First-principles data

Pd2CuSn in Pmmm, orthorhombic, neutral Sn_Cu (next to 2 Cu, 6 Pd and 4 Sn), supercell of 32 atoms / HSE12s / density of states within about 0.4 eV of the Fermi level 0.363 states/eV per atom
Sr3CuSn3 in P-1, neutral H interstitial, 28-atom cell / HSEsol / density of states within about 0.4 eV of the Fermi level 0.300 states/eV per atom
ScS in P6_3/mmc, hexagonal, (11-20) surface plane, 9.0-Å-thick slab / DFT (r2SCAN) / density of states within about 0.4 eV of the Fermi level 0.607 states/eV per atom
Hf4Se5Te3 in P3m1, S substituting for Se (site 3 of 5), 1 in 15 / rev-vdW-DF2 (remark: doubtful: the average over energy may be far from the value at the Fermi level itself, and can even change the other way) / density of states within about 0.4 eV of the Fermi level 0.247 states/eV per atom
Ge5Si5C2 in P1, triclinic, neutral Li_i, supercell of 48 atoms / SOGGA / density of states within about 0.4 eV of the Fermi level 0.147 states/eV per atom
Sr2MgAu4Ge3 in P-4m2, neutral Mg-on-Au antisite (site 3 of 3), 30-atom cell / DFT (r2SCAN) / density of states within about 0.4 eV of the Fermi level 0.384 states/eV per atom
Hf2CSi in P6_3/mmc, hexagonal / r2SCAN+D3(BJ)-ATM / density of states within about 0.4 eV of the Fermi level 0.338 states/eV per atom
Hf2ZrNbS8 in Pm, monoclinic / vdW-DF3-opt2 / density of states within about 0.4 eV of the Fermi level 0.319 states/eV per atom
YIr3 in C2/m, monoclinic, neutral V_Ir (site 1 of 3), supercell of 36 atoms / DFT (PBEsol) / density of states within about 0.4 eV of the Fermi level 0.855 states/eV per atom
La2NTe in Cccm, orthorhombic, Br_Te, substituted fraction x = 1/8 / BEEF-vdW / density of states within about 0.4 eV of the Fermi level 0.557 states/eV per atom
Nb5Si3 in Fmmm, orthorhombic, Ta_Nb (11-fold site), substituted fraction x = 1/20 / r2SCAN+SOC / density of states within about 0.4 eV of the Fermi level 0.389 states/eV per atom
cubic perovskite SrFeO3 in Pm-3m / DFT (PBEsol) (remark: doubtful) / density of states within about 0.4 eV of the Fermi level 0.260 states/eV per atom / spin polarisation near the Fermi level -33.35 %
LaRh6Sn4 in P-6m2, hexagonal, In_Sn (9-fold site), substituted fraction x = 1/12 / DFT (r2SCAN) / density of states within about 0.4 eV of the Fermi level 0.479 states/eV per atom
SrYIr4 in F-43m / optPBE-vdW / density of states within about 0.4 eV of the Fermi level 0.814 states/eV per atom
B6N3P2As in P3m1, trigonal, neutral V_N (site 3 of 3), supercell of 48 atoms / HISS+SOC / density of states within about 0.4 eV of the Fermi level 0.065 states/eV per atom
Hf2Ta3Nb3C8 in C2/m, monoclinic / DFT (PBEsol) / density of states within about 0.4 eV of the Fermi level 0.311 states/eV per atom
CaIrNi in C2/m / mBEEF / density of states within about 0.4 eV of the Fermi level 0.686 states/eV per atom
WMo6 in I4/mmm, tetragonal, Nb_Mo (site 3 of 3), dopant: Nb, 8.33% / DFT (PBEsol) / density of states within about 0.4 eV of the Fermi level 0.594 states/eV per atom
NbRu2Cu in P4/mmm, neutral Ru-on-Cu antisite, 32-atom cell / HSEsol / density of states within about 0.4 eV of the Fermi level 0.569 states/eV per atom
Ta4CuTe4Se4 in I-4m2, tetragonal, neutral Cu_i, supercell of 26 atoms / r2SCAN+D3(BJ)-ATM+SOC / density of states within about 0.4 eV of the Fermi level 0.504 states/eV per atom
Sr2Ag4SnGe3 in P-4m2, tetragonal, neutral V_Ag (site 2 of 3), supercell of 30 atoms / DFT (PBEsol) / density of states within about 0.4 eV of the Fermi level 0.461 states/eV per atom
Ca2MgAu3Al4 in C222, orthorhombic, Sn_Al (site 3 of 3), substituted fraction x = 1/12 / DFT (PBEsol) (remark: doubtful: it relaxed to a cell whose proportions differ from the given one's by over 8%) / density of states within about 0.4 eV of the Fermi level 0.495 states/eV per atom
La2Fe2SiGe3 in Pm, monoclinic / hybrid DFT (HSE06) / density of states within about 0.4 eV of the Fermi level 0.358 states/eV per atom
Np2Pd2In in P4/mbm, tetragonal, Ga_In, substituted fraction x = 1/6 / rVV10 (remark: not the ground state; doubtful: the cells may be in different spin or electronic states, so their differences needn't come from the stated change) / density of states within about 0.4 eV of the Fermi level 1.830 states/eV per atom / spin polarisation near the Fermi level 65.18 % / net spin moment of the cell 46.28 μB